When Mo((CH3)3CN)(N(CH3)2)2 adsorbed on Mo(321) is calculated with rev-vdW-DF2, the shortest bond between an Mo atom of the adsorbate and an Mo atom of the surface is 2.63 Å, the nearest surface Mo distance from adsorbate N is 2.08 Å, the length of the longest C-C bond within the adsorbed species is 1.54 Å, the d_max(Mo-N) within the adsorbate is 2.20 Å and the d_max(C-N) within the adsorbate is 1.50 Å.
We ran rev-vdW-DF2 on Mo(NH2)Cl4 on Mo/N-terminated β-Mo2N(001) and found that its shortest bond between an Mo atom of the adsorbate and an Mo atom of the surface is 2.91 Å, its nearest surface Mo distance from adsorbate Cl is 2.42 Å, its nearest surface Mo distance from adsorbate N is 2.12 Å, its d_max(Mo-Cl) within the adsorbate is 2.48 Å, its d(Mo–N) in the adsorbate is 2.10 Å and its d(N–H) in the adsorbate is 1.03 Å.